With PBEsol, we obtain for CsLiHfF6 [P312] a bulk modulus B0 of 24 GPa.
Calculations on MgCdZn4Te6 [P3m1] with PBEsol yield a bulk modulus B0 of 45 GPa.
With PET-OMat-S (machine-learned potential), we obtain for Li2TlAsBr6 [R-3] a bulk modulus B0 of 14 GPa.
With PET-OMat-S (machine-learned potential), we obtain for PbAl2S4 [I422] a bulk modulus B0 of 37 GPa.